r2SCAN run on Ca2Mg6Ge3 in P-62m finished: mean Bader charge (Ca) = 1.40 e, mean Bader charge (Mg) = 1.28 e, mean Bader charge (Ge) = -3.02 e
r2SCAN run on LaNiP in P63/mmc finished: absorption of a small sphere in water (400 to 700 nm) = 16 μm²/μm³, absorption of a small sphere in water (700 to 1350 nm) = 6.4 μm²/μm³
r2SCAN run on Sr2BiSnO6 in P2_1/c finished: colour CIELAB (L*) = 48, colour CIELAB (a*) = -2, colour CIELAB (b*) = 0.00, colour CIELAB (C*) = 2
r2SCAN run on UO3 in I41/amd finished: mean Bader basin volume (U) = 14.8 Å³, mean Bader basin volume (O) = 15.1 Å³
r2SCAN run on rock-salt YbAs finished: colour CIELAB (L*) = 60, colour CIELAB (a*) = -2, colour CIELAB (b*) = 1, colour CIELAB (C*) = 3
r2SCAN run on Na2CoCuH6 in P-3m1 finished: field gradient Vzz (H) = 0.85 ×10²¹ V/m², field gradient's asymmetry (H) = 0.30, quadrupole coupling size (H) = 0.059 MHz, highest NQR line (H) = 0.048 MHz
r2SCAN + SOC run on Cs2LiInAs2 in Ibam finished: valence spin splitting = 0.00 meV, valence spin splitting coefficient α = 0.00 eV Å, conduction spin splitting = 0.00 meV, conduction spin splitting coefficient α = 0.00 eV Å
r2SCAN run on CaYSc2Se4 in P2/m finished: interband ε2 (3 eV) = 0.78, interband ε2 (5 eV) = 7.2
r2SCAN run on Sc5Pd2 in Cccm finished: reflectance (450 nm) = 43 %, reflectance (550 nm) = 51 %, reflectance (633 nm) = 54 %, reflectance (650 nm) = 55 %
r2SCAN run on NdPt2B in P6_222 finished: elastic constant (C11) = 229 GPa, elastic constant (C12) = 127 GPa, elastic constant (C13) = 121 GPa, elastic constant (C33) = 196 GPa, elastic constant (C44) = 42.6 GPa
r2SCAN run on La2FeSi2 in C2/m finished: magnon bandwidth = 135 meV, fastest magnon speed = 74 km/s
r2SCAN run on Hf6ZnGa in P4/mmm finished: mean interband ε2 from 800 to 2500 nm = 49
r2SCAN+rVV10 run on C10H11CrNO2 in P2_1/m finished: electron effective mass = 2.90 m_e
r2SCAN + SOC run on C7H5Cl2FN2O3 in P-1 finished: valence spin splitting = 0.00 meV, valence spin splitting coefficient α = 0.00 eV Å, conduction spin splitting = 0.00 meV, conduction spin splitting coefficient α = 0.00 eV Å
r2SCAN run on BaCuTiS3 in Cmcm finished: nearest neighbours (Cu–S) = 2.28 Å, nearest neighbours (Ti–S) = 2.53 Å, nearest neighbours (Ba–S) = 3.14 Å
r2SCAN+rVV10 run on LaZnBi2 in I4/mmm finished: volume = 28 Å³/atom
r2SCAN+rVV10 run on La5Sn2Sb2 in Cmce finished: formation energy = -1.2 eV/atom
r2SCAN run on EuSbO2I in Cmcm finished: electron density of states mass = 0.87 m_e, effective density of conduction states at 300 K = 2e+19 per cm³, distance to the next conduction band of its spin = 0.06 eV, distance to the conduction bottom of the other spin = 0.09 eV, hole density of states mass = 40 m_e, effective density of valence states at 300 K = 6.4e+21 per cm³
r2SCAN run on GaHf3N2 in P6_3/mmc finished: mean Bader basin volume (Ga) = 21.6 Å³, mean Bader basin volume (Hf) = 13.0 Å³, mean Bader basin volume (N) = 11.9 Å³
r2SCAN+U run on YFeF5 in C2/c finished: magnetic moment = 0.0 μB/atom
r2SCAN run on Ca2Ni12As7 in P-6 finished: mean Bader charge (Ca) = 1.37 e, mean Bader charge (Ni) = 0.06 e, mean Bader charge (As) = -0.49 e
r2SCAN run on Cu2(SO4)3 in R-3 finished: electron density of states mass = 7.8 m_e, effective density of conduction states at 300 K = 5.5e+20 per cm³, distance to the next conduction band of its spin = 0.00 eV, hole mass = 7.0 m_e, hole density of states mass = 4.0 m_e, effective density of valence states at 300 K = 2e+20 per cm³
r2SCAN run on CoNiZn2 in P4/mmm finished: states at the Fermi level = 0.30 per eV per atom
r2SCAN run on Y6NiZn5 in Cmmm finished: plasma frequency = 3.29 eV, rms Fermi velocity = 3.54 ×10⁵ m/s, resistivity times mean free path = 17.2 ×10⁻¹⁶ Ω m², lowest plasma frequency = 3.01 eV, highest plasma frequency = 3.73 eV, resistivity times mean free path along best axis = 14.0 ×10⁻¹⁶ Ω m²